Calculated properties

Within rev-vdW-DF2//r2SCAN+rVV10, the reaction SiH2Cl2(g) → SiHCl2* + H* (dissociative adsorption; SiHCl2 goes to the Ge atom and H to the Ga atom) at the two atoms of one dimer (bare Ge and bare Ga) on bare Ge(001)-2×1 surface (2.56 nm² slab cell) (remark: not checked against measurements) is found to have a reactant adsorption energy (negative if bound) of -0.48 eV and a product energy referenced to the separated reactants of -0.88 eV. P on Si's site next to Ti on Si's site in 4H-SiC (space group P63mc) (4H polytype, charge 0, spin 1/2, on the quasi-cubic site of Si and the quasi-cubic site of Si, about C1 symmetry, nucleus: Si with 4 C at 1.84 to 1.89 Å, 3.09 Å from the atom with the most spin) was studied in HSE06 (remark: the isotropic part lacks core polarization), where its ²⁹Si HFC Axx (principal value of smallest magnitude) equals -22.5 MHz, its middle principal silicon-29 HFC value by magnitude equals -22.9 MHz and its largest-magnitude principal value of the ²⁹Si hyperfine tensor equals -28.0 MHz. Si on La's site next to a vacancy of La in hexagonal La2O3 (space group P-3m1) (charge -1, spin 1/2, about C1 symmetry, nucleus: La with 7 O at 2.35 to 2.99 Å, 4.15 Å from the atom with the most spin) was studied in HSE06 (remark: this charge is never the stable one; the isotropic part lacks core polarization), where its eigenvalue of the ¹³⁹La hyperfine interaction tensor with the smallest absolute value equals -0.94 MHz, its principal ¹³⁹La hyperfine coupling of second-largest magnitude equals -1.30 MHz and its lanthanum-139 principal hyperfine constant Azz (largest in magnitude) equals 6.88 MHz. The etch step (*O)2Si(OH)2 + H2O(g) → (*O)Si(OH)3 + *OH (H2O breaking the Si-O back bond; once the site has reacted with 1 H2O) on non-crystalline SiO₂ with free OH at an areal density of 1.4 nm⁻² (reacting Si initially has O nearest neighbors at 1.61, 1.62, 1.63 and 1.63 Å and loses its bond to the one at 1.63 Å, 1.45 nm² cell) was studied in transition-state theory on HSE06-D3(BJ)//r2SCAN+rVV10 (remark: r2SCAN+rVV10 missed its lab check on barriers; a higher saddle may lie on the way; one patch of a glass that a learned potential made; one site of one small amorphous model; the surface is metastable, as it has a lower form), where its log10 of the rate of passage through the TS in s⁻¹ per free site from the gas-phase reactant at 1 Torr and 25 °C equals -13.0, its log10 of the rate of passage through the TS in s⁻¹ per free site from the gas-phase reactant at 1 Torr and 250 °C equals -6.8, its log10 of the rate of passage through the TS in s⁻¹ per free site from the gas-phase reactant at 1 Torr and 600 °C equals -3.4, its common logarithm of the rate coefficient in s⁻¹ for crossing the barrier from the adsorbed state at 25 °C equals -11.1, its common logarithm of the rate coefficient in s⁻¹ for crossing the barrier from the adsorbed state at 250 °C equals -1.2 and its common logarithm of the rate coefficient in s⁻¹ for crossing the barrier from the adsorbed state at 600 °C equals 4.1. Within r2SCAN + T-matrix and Boltzmann transport, interstitial As in wurtzite GaN (space group P63mc) (charge +3, no free-carrier scattering, averaged over directions) (remark: this method missed its lab check on dopants that give free carriers; the defect's scattering is probably a little low) is found to have a phononic thermal conductivity at 300 K with 1 × 10¹⁷ defects per cubic centimeter of 239 W m-1 K-1, a phonon thermal conductivity at 300 K and a defect density of 1 × 10¹⁸ cm⁻³ of 228 W m-1 K-1, a lattice thermal conductivity κl (300 K, 1e19 defects/cm³) of 169 W m-1 K-1 and a phonon thermal conductivity at 300 K and a defect density of 1 × 10²⁰ cm⁻³ of 67.2 W m-1 K-1. Within CCSD(T)//ωB97X-D3(BJ), the gas-phase dissociation AcOtBu → (CH3)3COC(O)CH2 + H (parent molecule: tert-butyl acetate) (remark: not checked against measurements) is found to have a bond strength (BDE, 0 K) of 4.20 eV. Within r²SCAN, Rh solute in ZrC (space group Fm-3m, No. 225) (rich limits from the elemental reference phases or the onset of spontaneous vacancy formation, neglecting secondary compound phases) (remark: not checked against measurements) is found to have an activation energy for interstitial diffusion at equilibrium under Zr-rich conditions, referenced to the most stable site of 4.56 eV and an activation energy for interstitial diffusion at equilibrium under C-rich conditions, referenced to the most stable site of 5.24 eV. Within harmonic transition-state theory on optB88-vdW//rev-vdW-DF2, the reaction Sc(Me-amd)Cp2* → Sc(Me-amd)(Cp)* + (Cp)* on Al/Sc-terminated Al3Sc(111) precovered with 6.9 CH3 per nm² (2.03 nm² cell, Me-amd: N,N'-dimethylacetamidinate) (remark: the same calculation in rev-vdW-DF2 missed its lab check on clean surfaces' barriers; only an estimate, as no saddle converged; may be too fast, as any rise to the separated fragments isn't counted) is found to have a decadic logarithm of the forward rate coefficient in s⁻¹ at 200 °C of -8.1, a decadic logarithm of the forward rate coefficient in s⁻¹ at 300 °C of -4.7, a decadic logarithm of the forward rate coefficient in s⁻¹ at 400 °C of -2.2 and a common logarithm of the reaction probability per surface collision from the gas phase at 300 °C, layer blocking not included of -15.9. rock salt Al0.75Sc0.25N with Mg on 2.08% of the cation sites and Si on 2.08% of the cation sites (stress-free, one quasi-random Al34Sc12SiMgN48 cell) was studied in r²SCAN (remark: not checked against measurements), where its cell parameter a equals 4.177 Å. the reaction Rh(C2H4)2(acac)* → Rh(C2H4)(acac)* + C2H4* on Rh(111) precovered with 11.4 Al per nm² (1.57 nm² cell, acac: acetylacetonate) was studied in harmonic transition-state theory on rev-vdW-DF2 (remark: this method missed its lab check on clean surfaces' barriers; the layer has a lower arrangement that the search missed; the barrier may be far too high, as the path may not begin at the reactant's lowest pose; the surface itself rearranges; the search may have missed a lower arrangement of the layer; may be too fast, as any rise to the separated fragments isn't counted), where its log10 of the probability of reaction per surface impingement from the gas at 300 °C equals 0.0. N on the Si site near the interface of HfO₂ on Si(001) (interface 1 (HfO₂ on the upper Si(001) face), 2.1 Å into the Si) was studied in HSE06 (remark: one site in one model; shallow levels aren't counted; includes a wider rearrangement of the stack; its depth differs with its charge), where its equilibrium trap charge state with EF at Ev of Si equals 1 e and its stable defect charge at the n-type limit of the Si gap (EF = E_CBM) equals -1 e. the reaction N(CH3)2* → CH3NCH2* + H* on Mo/Si-terminated tetragonal MoSi2(110) was studied in RPBE//rev-vdW-DF2 (remark: not checked against measurements), where its energy change of the surface reaction, each species adsorbed on its own equals 0.01 eV. Within r2SCAN+rVV10, the reaction Si-Si + HCl → Si-Cl + H-Si of one molecule with one Si-Si bond in amorphous SiOₓ with x = 1.75 (modelled as Si40O70) (at one 2.35 Å bond picked for a low transition state, with the attacked Si bonded to 3 O and 1 Si, and the leaving Si to 3 O and 1 Si at angles of 105°, 112° and 116° to the bond, with the molecule beside it, before it reacts) (remark: the glass is a bond-switching model) is found to have a net Bader charge of the silicon atom under attack of 2.51 e, a partial charge (Bader) on the leaving Si of 2.48 e, an atoms-in-molecules (AIM) net charge of the molecule's chlorine of -0.35 e and a net atomic charge of the transferred H from Bader analysis of 0.35 e. Within r2SCAN + T-matrix and Boltzmann transport, Al-site As in 2H-AlN (defect charge -1, spin moment 1 μB, scattering by free carriers excluded, direction-averaged) (remark: this method missed its lab check on dopants that give free carriers; the defect's scattering is probably a little low; leaves out scattering by the defect's spin or reorientation) is found to have a phononic thermal conductivity at 300 K with 1 × 10¹⁷ defects per cubic centimeter of 342 W m-1 K-1, a phonon thermal conductivity at 300 K and a defect density of 1 × 10¹⁸ cm⁻³ of 325 W m-1 K-1, a lattice thermal conductivity κl (300 K, 1e19 defects/cm³) of 241 W m-1 K-1 and a phonon thermal conductivity at 300 K and a defect density of 1 × 10²⁰ cm⁻³ of 105 W m-1 K-1. The O-Nb pair (O_Se–Nb_W) in 2H-WSe₂ (space group P6₃/mmc, No. 194) (2H polytype, at the measured lattice, charge -1, atom: O with 2 W at 2.06 Å and 1 Nb at 2.11 Å, part of the defect) was studied in PBEsol ΔSCF on r2SCAN geometries (remark: such values missed their lab check), where its O 1s BE shift referenced to the oxygen-on-selenium defect with charge 0 equals -0.64 eV. The Si-C pair (Si_Hf–C_O) in monoclinic HfO₂ (O site type: 4 × Hf at mean 2.20 Å, spin polarization 0 μB at q = +2 and 1 μB at q = +1, metastable minimum used for q = +2) was studied in DD-r2SCAN + one-dimensional multiphonon theory with HSE06 coupling (remark: it has rearranged away from the named sites; one charge is never the lowest (negative U); the host also self-traps holes; such values missed their lab check badly, and real capture can be far faster), where its hole trapping cross-section at 300 K, direct multiphonon mechanism, trap charge +1 before capture equals 2.2e-22 cm². Within r2SCAN+rVV10, adsorbed WCl₅ on a bare β-Si₃N₄ (0001) surface (coverage 0.67 × 10¹⁴ cm⁻², molecular state) (remark: partly dissociated, with a bond stretched by over 18%; the surface is metastable, as it has a lower form) is found to have a deformation energy of the substrate of 1.79 eV, a distortion energy of the adsorbate, E_dist,ads of 3.01 eV, an interaction energy between the deformed adsorbate and the deformed surface of -9.93 eV, a non-local van der Waals contribution to the adsorption energy of -0.67 eV, an adsorption-induced change in zero-point energy of 0.05 eV and a maximum harmonic frequency of the adsorbate of 589 cm⁻¹. N on O's site next to a vacancy of Zn in InGaZnO4 (space group P2/m) (with its cations ordered, on the O site with 3 In + 1 Zn neighbours at a mean 2.12 Å, and after taking an electron on the O site with 2 Ga + 2 Zn neighbours at a mean 1.99 Å, net spin 0 μB at charge +3 and 1 μB at charge +2) was studied in HSE06 (remark: it has rearranged away from the named sites; the same atoms are lower as another defect; such energies were too low in their lab check), where its vertical optical ionization energy, electron to the conduction band, initial charge state +2 equals 2.82 eV and its vertical emission energy for radiative hole capture at charge state +2 equals 0.20 eV. Within r2SCAN+rVV10//rev-vdW-DF2, the reaction HCHO* → CH2* + O* on Mo(110) precovered with 3.6 PF3 per nm² (1.12 nm² cell) (remark: the same calculation in rev-vdW-DF2 missed its lab check on clean surfaces' barriers; any barrier to entering the layer is left out) is found to have an ETS relative to the gas-phase reactant of -2.17 eV. The N-Hf pair (N_O–Hf_In) in bixbyite In₂O₃ (ground-state configuration in each charge state) was studied in r²SCAN (remark: not checked against measurements), where its relaxation volume ΔV_rel of the 0 charge state equals 0.3 Å^3, its lower bound over defect orientations of the formation energy change per unit tensile biaxial strain in the (001) plane, defect charge 0 equals -13 meV/%, its maximum dE_f/dε over defect orientations for biaxial tensile strain in the (001) plane, charge state 0 equals 4 meV/%, its strain derivative of the defect formation energy for uniaxial stress along [110] (tensile strain positive), charge state 0, minimum over defect orientations equals -12 meV/% and its strain derivative of the defect formation energy for uniaxial stress along [110] (tensile strain positive), charge state 0, maximum over defect orientations equals 5 meV/%. An O atom (bonded to 2 In and 1 Zn; 2.88 Å from the defect) at an O vacancy holding one H (charge +1; as H on metal; the missing O was bonded to 3 In and 1 Zn; nearest metals In at 2.2 Å, In at 2.3 Å, Zn at 2.7 Å, In at 2.7 Å and Zn at 3.6 Å) in amorphous In-Ga-Zn oxide (In:Ga:Zn = 10:1:1) was studied in r²SCAN (remark: not checked against measurements; a learned potential made the glass; without the cell's charged background, about 0.2 eV higher per unit of positive charge; with the core hole its sign may differ), where its O 1s binding energy shift in the initial-state approximation, relative to the O mean in the pristine film equals -0.43 eV and its initial-state contribution to the O 1s binding energy shift, referenced to the same atom with no defect present equals 0.06 eV. Within HSE06, O-site As in rhombohedral YOF (space group R-3m, No. 166) (each chemical potential set to the energy per atom of the pure element) (remark: not checked against measurements) is found to have a defect formation energy at the valence band maximum (q = -1) of 12.74 eV. wurtzite GaN with In on 8.33% of the cation sites ((0001) film at +3% biaxial strain, one quasi-random Ga44In4N48 cell, uniform polarization reversal through the layered hexagonal structure) was studied in r2SCAN+rVV10 (remark: this method missed its lab check; real films switch at far lower fields), where its Ec,int from the path's maximum slope, forward direction equals 34.0 MV/cm and its backward-switching intrinsic Ec, from the steepest gradient of the energy–polarization path equals 33.9 MV/cm. Within HSE06 ΔSCF on r2SCAN geometries, an In atom (neighbours O at 2.08, 2.12, 2.13, 2.17, 2.23 and 2.35 Å; nearest metal Ga at 2.90 Å; 2.51 Å from the defect) at interstitial H (charge +1; as a hydroxyl; nearest metals Ga at 2.4 Å, Ga at 2.5 Å, In at 2.5 Å, Ga at 2.7 Å and Ga at 3.3 Å) in a-In-Ga-O (cation ratio In:Ga = 1:5) (remark: not checked against measurements; a learned potential made the glass; without the cell's charged background, about 0.2 eV higher per unit of positive charge) is found to have an In 3d core-level binding energy shift relative to the In average in the defect-free film of 0.01 eV. Within PBEsol on r2SCAN geometries, an extra Nb atom in amorphous Ti37Al27C36 (relaxed from the largest voids, mean over sites) (remark: the same calculation in r2SCAN missed its lab check; a learned potential made the glass; an estimate, as the glass settled further at some sites; other atoms move most in some hops; single hops understate the barrier to diffusion) is found to have a solution energy at the saddle point of the lowest-barrier hop, relative to bulk Nb of 1.26 eV. Within HSE06-D3(BJ)//r2SCAN+rVV10, the reaction O-H* + AlMe2(OiPr) → O-AlMe(OiPr)* + CH4 (first ligand exchange) on hydroxylated ZnO (wurtzite) (0001), 5.6 bridging OH/nm^2 (1.08 nm² slab cell) (remark: r2SCAN+rVV10 missed its lab check on barriers; the polar slab has an unscreened field) is found to have an activation energy from an intermediate of 1.16 eV, a TS energy vs. separated reactants of -2.40 eV and a backward barrier from an intermediate of 1.61 eV. a lone Ta adatom at a step of Ir(100) whose edge runs along a close-packed row was studied in transition-state theory on RPBE with r2SCAN+rVV10's prefactor (remark: the same calculation in r2SCAN+rVV10 missed its lab check on barriers), where its interlayer mass-transport rate per path, hopping mechanism, downward, at 25 °C equals 1.1e-22 s⁻¹, its interlayer mass-transport rate per path, hopping mechanism, downward, at 100 °C equals 8.7e-16 s⁻¹, its interlayer mass-transport rate per path, hopping mechanism, downward, at 250 °C equals 6.6e-08 s⁻¹ and its interlayer mass-transport rate per path, hopping mechanism, downward, at 400 °C equals 0.0015 s⁻¹. Within CCSD(T)//ωB97X-D3(BJ), the gas-phase dissociative ionization e⁻ + GeCl3(NHMe) → GeCl3 + NHMe⁺ (rearranged) + 2 e⁻ (remark: not checked against measurements) is found to have a thermochemical threshold at 0 K of 9.41 eV. AlP (F-43m) with Ge on 1.56% of the P sites (3.8×10²⁰ cm⁻³) (periodic array of neutral dopants, at the undoped r2SCAN lattice, site symmetry 3m, no spin-orbit coupling) was studied in LAK on r2SCAN geometries (remark: not checked against measurements; another form is close in energy, and other methods may prefer it), where its total magnetization per dopant atom equals 1 Bohr magnetons, its Ge local moment equals 0.23 Bohr magnetons and its magnetization on the sites adjacent to Ge equals 0.09 Bohr magnetons. Within PBEsol at r2SCAN's lattice, C on As's site next to O on As's site in zinc-blende AlAs (space group F-43m) (charge 0, Cs symmetry, local vibrational mode: the highest of 12 found about its light atoms, mainly a stretch of Al-C) (remark: further local modes may be missing) is found to have a harmonic vibrational frequency (64-site supercell, single k-point) of 674 cm⁻¹. Ca on Al's site next to Hf on Al's site in α-Al2O3 (space group R-3c) (charge -1, spin 1/2, about C3 symmetry, nucleus: O with 2 Al at 1.81 to 1.82 Å, 1 Hf at 2.13 Å and 1 Ca at 2.29 Å, 2.13 Å from the atom with the most spin, mean of 3 alike) was studied in r2SCAN on HSE06 geometries, where its ¹⁷O nuclear quadrupole coupling e²Qq/h equals -3.31 MHz and its net spin within the atom's Voronoi cell equals 0.035 electrons. Within PBE0-D3(BJ) on r2SCAN+rVV10 geometries, the reaction Ga-O + HCl → Ga-Cl + H-O of one molecule with one Ga-O bond in a-Ga₂O₃ (one typical bond, r = 1.84 Å, θ(Ga–O–Ga) = 114°/114° to it, nearest neighbors of attacked Ga: 4 O, of leaving O: 3 Ga) (remark: a learned potential made the glass) is found to have a theoretical supercell bandgap at the Γ point prior to insertion of the molecule of 4.52 eV.